Sn₂Ag₃AuIn₂Bi₂ (P3m1, no. 156) was studied in r2SCAN meta-GGA (remark: doubtful: the cell and its end members may not have kept one structure), where its energy of mixing ΔE_mix (reference states: SnAu₂InBi and SnAg₂InBi, both in space group P3m1) equals 76.14 meV atom⁻¹.

Within r2SCAN meta-GGA, Sn₂AgAu₃In₂Bi₂ (P3m1, no. 156) (remark: doubtful: the cell and its end members may not have kept one structure) is found to have an energy of mixing ΔE_mix (reference states: SnAu₂InBi and SnAg₂InBi, both in space group P3m1) of -0.364 meV atom⁻¹.